Computed values

| Formula | Space group | Functional | Result |
|---|---|---|---|
| LiSrCu$_{2}$F$_{7}$ | P1, no. 1 | r2SCAN meta-GGA | cell volume per atom 12.6 Å^3/atom |
| UAu$_{4}$Al$_{4}$ | I4/mmm, no. 139 | r2SCAN meta-GGA | enthalpy of formation -0.45 eV per atom |